First-principles data

compound, method, remark, result, measured
barium oxide (100) [Fm3̄m] deposited on cadmium telluride (110) [F4̄3m], r2SCAN+rVV10, -, work of interfacial separation 0.466 J m-2; minimum interfacial distance 2.18 Å; interface dipole potential step ΔV -2.07 eV, -
interface between lead (111) and alumina (100) (β-gallia structure), r2SCAN+rVV10, this method failed a lab check: a work of adhesion's change between two substrates, work of separation (WoS) 0.370 J m-2; work of adhesion (limited to the metal's work of cohesion) 0.374 J m-2; θc 101 degrees, "Pb on Al2O3 (α): work of adhesion 0.19 J/m² ((0001) face, liquid metal, in Ar + H2, sessile drop contact angle)"
"I4/mmm In(110) on R-3m LiPb(10-11), fit 2", r2SCAN+rVV10, -, work of interfacial separation 0.917 J m-2; minimum interfacial distance 3.07 Å; contact potential difference V_CPD -0.0679 eV, -
tin monoxide (001) [P4/nmm] deposited on Bi₂In₄S₉ (001) [P2₁/m], r2SCAN+rVV10, -, work of interfacial separation 0.411 J m-2; minimum interfacial distance 3.03 Å; interface dipole potential step ΔV -0.952 eV, -